Simulation summary

[rev-vdW-DF2//r²SCAN+rVV10] Nb(110) + 4.9 Cl nm⁻² (terrace), etch step *NbCl2 + *Cl → NbCl3(g) (the Nb is an adatom, and takes Cl from the terrace), 1.23 nm² surface cell (remark: not checked against measurements; the open-shell product is less sure; the saddle may be that of another motion): largest cumulative energy rise from any state to a later one on the reaction and desorption pathway = 4.96 eV
[BEEF-vdW on rescaled rev-vdW-DF2 geometries] diffusion of H toward the bulk at the Co/Si-terminated CoSi(100) surface, weakest-bound atom of a 10.3 atoms/nm² H adlayer (8 per supercell), from its preferred adsorption site to its preferred subsurface site in the top 2.15 Å, others still adsorbed (remark: not checked against measurements; metastable, as a structure with two adatoms bonded lies lower): overall activation energy (no ZPE) = 0.95 eV
[HSE06-D3(BJ)//r²SCAN+rVV10 with a ωB97M-V cluster correction] Si(100)-(2×1), with one H on each dimer atom, etch step (*O)(*Si)(*SiH)SiF + HF(g) + H2O(g) → (*Si)(*SiH)SiF2···*OH + H2O(g) (HF adding across the Si-O back bond, with H2O as the proton's relay; O inserted in one of its back bonds), 1.18 nm² cell (remark: r2SCAN+rVV10 missed its lab check on barriers; a better way to the gas may need less): max(E_later − E_earlier) over all pairs of states on the reaction pathway, desorption included = 1.30 eV
[RPBE//r²SCAN+rVV10] α-cristobalite SiO₂(101) with 4.9 single Si-OH groups per nm², reaction O-H* + Sn(NMe2)4 → O-Sn(NMe2)3* + HNMe2 (first ligand exchange), 1.63 nm² surface cell (remark: r2SCAN+rVV10 missed its lab check on barriers; no saddle was found; the barrier from the intact adsorbed state is unknown): max(Ej − Ei) over all states i and later states j of the reaction path, including the desorbed state = 0.00 eV
[RPBE on rescaled rev-vdW-DF2 geometries] inward diffusion of O at the Ta(110) surface, 1.6 O atoms/nm², from its most stable site up to 2.15 Å deep to that 2.15 to 4.3 Å deep: overall activation energy (no ZPE) = 0.76 eV
[rev-vdW-DF2] outward diffusive transport of carbon at the stepped (211)-oriented Ir surface, 1.4 × 10¹⁴ C atoms/cm², migration from the most favorable site 2.15–4.3 Å deep to the most favorable one no deeper than 2.15 Å: overall activation energy (no ZPE) = 1.50 eV, ZPE-corrected barrier minus uncorrected barrier = 0 eV, frequency factor at 300 °C = 7.1e+12 s⁻¹
[RPBE on rescaled rev-vdW-DF2 geometries] inward diffusion of O at the Cu(111) surface, 2.0 O atoms/nm², from its most stable site on the surface to that up to 2.15 Å deep: overall activation energy (no ZPE) = 1.45 eV
[RPBE on rescaled rev-vdW-DF2 geometries] nitrogen in-diffusion at Rh(111), θ_N = 10.6 nm⁻² (6 atoms/cell), least-bound atom, IS: lowest subsurface minimum at depth ≤ 2.15 Å, FS: lowest minimum at depth 2.15–4.3 Å, rest of the adlayer still adsorbed (remark: not checked against measurements): overall activation energy (no ZPE) = 1.29 eV
[r²SCAN+rVV10] hydroxylated monoclinic HfO2(-111), with 2.3 terminal OH and 2.3 bridging OH per nm², reaction O-H* + Hf(NEt2)4 → O-Hf(NEt2)3* + HNEt2 (first ligand exchange), 1.31 nm² cell (remark: this method missed its lab check on barriers; crowded by its periodic images; includes a rearrangement after desorption): max(Ej − Ei) over all states i and later states j of the reaction path, including the desorbed state = 0.02 eV
[RPBE//r²SCAN+rVV10] fluorinated α-Al₂O₃(0001) with 15.3×10¹⁴ F/cm², ligand transfer F* + Hacac → acac* + HF, which hands acac to a top Al atom (originally bonded to 3 O and 3 F), 1.37 nm² surface cell (remark: r2SCAN+rVV10 missed its lab check on barriers; a higher saddle may lie on the way; a lower path may exist; a surface atom is also pulled from its site; the product has a lower form; the saddle may be that of another motion): largest cumulative energy rise from any state to a later one on the reaction and desorption pathway = 2.31 eV
[HSE06-D3(BJ)//r²SCAN+rVV10] (110)-oriented rutile TiO₂ whose fluorinated surface holds 5.2 terminal and 5.2 bridging F ligands per square nanometre, etch step *TiF2 + *O + HF(g) + HF(g) → *TiF2-F + *O-H + HF(g) (HF splitting its H-F bond over TiF2 and O, with a second HF as the proton's relay), before the step, one Ti at the site has bonded neighbors O at 1.86, 1.90, 1.90, 2.02 Å and F at 1.97, 1.97 Å, simulation cell area 1.15 nm² (remark: not checked against measurements; a better way to the gas may need less; sensitive to the slab's thickness; the surface is metastable, as it has a lower form): largest cumulative energy rise from any state to a later one on the reaction and desorption pathway = 1.32 eV
[rev-vdW-DF2] inward diffusion of H at the Al/Ir-terminated IrAl(110) surface, the most weakly bound atom of an adsorbed layer of 9.8 H atoms/nm² (5 per cell), with the others left on the surface, from its most stable site up to 2.15 Å deep to that 2.15 to 4.3 Å deep (remark: not checked against measurements): overall activation energy (no ZPE) = 0.75 eV, ZPE-corrected barrier minus uncorrected barrier = -0.01 eV, frequency factor at 300 °C = 1e+13 s⁻¹
[ωB97M-V//r²SCAN+rVV10] β-phase ZrF₄(100) with a single added ZrF₄ unit, ligand transfer F* + Al(CH3)3 → CH3* + AlF(CH3)2, which hands CH3 to the added Zr atom (originally bonded to 6 F), 1.54 nm² surface cell (remark: r2SCAN+rVV10 missed its lab check on barriers; a lower path may exist; the product has a lower form): largest cumulative energy rise from any state to a later one on the reaction and desorption pathway = 2.47 eV
[rev-vdW-DF2//r²SCAN+rVV10] Ru(0001) + 1.0 F nm⁻² (terrace), etch step *RuOF2 + *F → RuOF3(g) (the Ru is an adatom, and takes F from the terrace), 1.01 nm² surface cell (remark: not checked against measurements; the open-shell product is less sure): largest cumulative energy rise from any state to a later one on the reaction and desorption pathway = 4.74 eV
[rev-vdW-DF2//r²SCAN+rVV10] Ti(0001) + 5.1 Cl nm⁻² (terrace), etch step *TiCl2 + *Cl → TiCl3(g) (the Ti is an adatom, and takes Cl from the terrace), 1.19 nm² surface cell (remark: not checked against measurements; a higher saddle may lie on the way; its electronic state is in doubt; r2SCAN+rVV10's magnetism here may be an artefact; the open-shell product is less sure): largest cumulative energy rise from any state to a later one on the reaction and desorption pathway = 5.01 eV
[rev-vdW-DF2] S migration (outward) at RuAl(100) (Al termination), S coverage 1.4 nm⁻², lowest-energy subsurface site (depth ≤ 2.15 Å) → lowest-energy adsorption site (remark: not checked against measurements; a host atom moved far off its site; metastable, as a structure with a displaced host atom lies over 1 eV lower; the saddle leads to a state with a displaced host atom): overall activation energy (no ZPE) = 0.82 eV, ZPE-corrected barrier minus uncorrected barrier = -0.01 eV, frequency factor at 300 °C = 3.8e+12 s⁻¹
[rev-vdW-DF2] near-surface H diffusion into the Si-terminated C54-TiSi₂(111) slab, axes a < b < c, the most weakly bound atom of an adsorbed layer of 10.3 H atoms/nm² (7 per cell), with the others left on the surface, from its most stable site on the surface to that up to 2.15 Å deep (remark: not checked against measurements; the clean surface is partly reconstructed; the shallow and deep sites lie at nearly one depth; the layer reconstructs the surface, and other reconstructions may be lower): overall activation energy (no ZPE) = 1.08 eV, ZPE-corrected barrier minus uncorrected barrier = -0.01 eV, frequency factor at 300 °C = 9.1e+12 s⁻¹
[rev-vdW-DF2//r²SCAN+rVV10] clean TiN(100) slab, etch step *Ti + *NH2 + HCl(g) → *Ti-Cl + NH3(g) (HCl turning NH2 into NH3; once the site has reacted with 2 HCl), 1.16 nm² surface cell (remark: not checked against measurements; a better way to the gas may need less; no saddle was found; the barrier from the intact adsorbed state is unknown): largest cumulative energy rise from any state to a later one on the reaction and desorption pathway = 1.31 eV
[BEEF-vdW on rescaled rev-vdW-DF2 geometries] Cl migration (outward) at NiSi₂(111) (Si termination), 2.0 × 10¹⁴ Cl atoms/cm², migration from the most favorable site 2.58–5.16 Å deep to the most favorable one no deeper than 2.58 Å (remark: not checked against measurements; a whole plane shifted sideways, so it may depend on the slab's size): overall activation energy (no ZPE) = 0.29 eV
[r²SCAN+rVV10] Pt(111) + 0.9 F nm⁻² (terrace), etch step *PtF4 + *F → PtF5(g) (the Pt is an adatom, and takes F from the terrace), 1.07 nm² surface cell (remark: not checked against measurements; its electronic state is in doubt; the open-shell product is less sure): largest cumulative energy rise from any state to a later one on the reaction and desorption pathway = 4.51 eV
[rev-vdW-DF2//r²SCAN+rVV10] Si0.5Ge0.5(100), with OH on each dimer's Si and H on its Ge, on alternate sides of the row, reaction O-H* + Hf(NMe2)4 → O-Hf(NMe2)3* + HNMe2 (first ligand exchange), 1.22 nm² surface cell (remark: r2SCAN+rVV10 missed its lab check on barriers; no saddle was found; one random arrangement of the alloy): max(Ej − Ei) over all states i and later states j of the reaction path, including the desorbed state = 0.81 eV
[RPBE//r²SCAN+rVV10] GaF3(01-12) at its fivefold site, ligand transfer F* + BCl3 → Cl* + BFCl2, which hands Cl to a top Ga atom (originally bonded to 5 F), 2.01 nm² cell (remark: r2SCAN+rVV10 missed its lab check on barriers; a lower path may exist; the ligand ends on another atom; the saddle may be that of another motion): largest cumulative energy rise from any state to a later one on the reaction and desorption pathway = 0.25 eV
[RPBE on rescaled rev-vdW-DF2 geometries] inward migration of carbon at the stepped (321) surface of molybdenum, 1.8 C atoms per nm², from the lowest-energy adsorption site to the lowest-energy subsurface site at depth ≤ 2.15 Å: overall activation energy (no ZPE) = 1.74 eV
[r²SCAN+rVV10 on rescaled rev-vdW-DF2 geometries] outward diffusion of O at the Al-terminated γ-TiAl(110) surface, indices of the four-atom cell, 1.5 O atoms/nm², from its most stable site 2.15 to 5 Å deep to that up to 2.15 Å deep (remark: not checked against measurements; the slab may have a lower magnetic state): overall activation energy (no ZPE) = 1.30 eV